DFT results

[LAK on r²SCAN geometries] InGaZnO4 in a low-density amorphous state at 5.53 g/cm³, O atom (bonded to 1 In, 1 Ga and 2 Zn; 2.50 Å from the defect) at interstitial H (charge -1; as H on metal; nearest metals Ga at 1.6 Å, In at 2.5 Å, In at 2.5 Å, Zn at 2.6 Å and Ga at 2.6 Å) (remark: such values missed their lab check; a learned potential made the glass; usually not the lowest form at this charge): nuclear quadrupole coupling constant C_Q of ¹⁷O = 2.08 MHz